Computed values

| Formula | Case | Method | Remark | Result |
|---|---|---|---|---|
| layered hexagonal ZnO co-doped with 16.7 cat% Na and 16.7 cat% Ga, held flat | fully relaxed, single Zn32Na8Ga8O48 SQS | r2SCAN+rVV10 | - | mean Bader charge on Zn atoms 1.30 e; mean Bader charge on Na atoms 0.85 e; mean Bader charge on Ga atoms 1.93 e; mean Bader charge on O atoms -1.33 e |
| InSb:Zn (F-43m, N_Zn = 2.3×10²⁰ cm⁻³, 1.56% of In sites) | neutral dopants periodically arranged on sites of -43m symmetry, undoped lattice constants from r2SCAN+rVV10 | r2SCAN | not checked against measurements | average Zn nearest-neighbor distance 2.652 Å; off-site displacement of the zinc atom 0.00 Å; mean NN distance dNN of the replaced atom (undoped host) 2.824 Å |
| gas-phase dissociation PH(NEt2)2 → P(NEt2)2 + H | - | r2SCAN-D4//ωB97X-D3(BJ) | not checked against measurements | BDE at 0 K 3.01 eV |
| third first-order saddle point in the H2O2-driven aqueous oxidation of the Ga-P bond of the GaP cluster model Ga(OH)2(H2O)-PH2 | 6 further explicit waters, etchant at 1 mol/L, multistep oxidation; at this point: P-O forms, Ga-P breaks, O-O breaks and H transfer | B3LYP-D4/C-PCM | - | Ga–P_LG distance (LG: leaving group) 2.926 Å; imaginary frequency (absolute value) 583 1/cm |
| clean Si(001)-2×1 at an in-plane strain of −3.0% | reaction N (adatom) + Si (top layer) → N (top layer) + Si (adatom) (incorporation of an adatom), surface supercell of 2.22 nm² | rev-vdW-DF2//r2SCAN+rVV10 | not checked against measurements | incorporation energy (negative if favourable) -0.88 eV |
| initially bare GaAs(110), after adsorbing 3.0 Cl per nm² | 1.35 nm² cell | r2SCAN+rVV10 | a rebuilt layer, which a real surface needn't reach; from a provisional projection | arithmetic mean of the Cl-Ga ICOHP over added Cl atoms bonded to 1 Ga -6.74 eV; ICOBI-derived mean bond order of Cl–Ga bonds formed by added Cl having 1 Ga in the first coordination shell 0.92 |
| zinc blende silicon carbide | substitutional vanadium on the silicon site, charge-state-specific ground-state geometry | HSE06 | not checked against measurements | relaxation volume for q = +1, EF at the VBM 1.7 Å^3; relaxation volume (charge state +1, electron reservoir at the CBM) 1.3 Å^3; dE_f/dε_∥ ((001) biaxial strain, tension positive, charge state +1, EF = E_VBM) -33 meV/%; dE^f/dε under [110] uniaxial tension, charge state +1, EF = EV -18 meV/% |
| zinc blende AlN with Li on 16.7% of the cation sites and Ta on 16.7% of the cation sites | stress-free, one quasi-random Al32Li8Ta8N48 cell | r2SCAN+rVV10 | - | mean Bader charge on Al atoms 2.49 e; mean Bader charge on Ta atoms 2.47 e; mean Bader charge on Li atoms 0.87 e; mean Bader charge on N atoms -2.21 e |